the reaction SiCl2I2* → SiCl2I* + I* on Ni/Si-terminated NiSi(111) was studied in optB88-vdW//rev-vdW-DF2 (remark: the same calculation in rev-vdW-DF2 missed its lab check), where its activation energy from the adsorbed reactant equals 0.10 eV and its apparent activation barrier, referenced to the gas-phase reactant equals -0.68 eV.
Al/Ni-terminated NiAl(110): AlH₂(N(CH₃)₂)* -> AlH(N(CH₃)₂)* + H* was studied in r2SCAN+rVV10//rev-vdW-DF2 (remark: the same calculation in rev-vdW-DF2 missed its lab check), where its activation energy from the adsorbed reactant equals 0.14 eV and its apparent activation barrier, referenced to the gas-phase reactant equals -2.64 eV.